Q: What does r2SCAN+SOC give for AgInSnTe4 (space group I-4, tetragonal)?
A: The heat of formation is -0.29 eV per atom.

Q: What does r2SCAN+SOC give for CuIn3Sb2S2 (space group P-4m2, tetragonal)?
A: The heat of formation is -0.36 eV per atom.

Task: estimate the SevenNet-l3i5 (machine-learned potential) result for BaIn2 (space group Imma) (remark: without LO-TO splitting).
Answer: highest Γ-point phonon frequency 103 cm^-1

Q: What does HSE06 give for Zr6NiGa2 (space group P-62m, hexagonal)?
A: The calculated bandgap is 0.00 eV.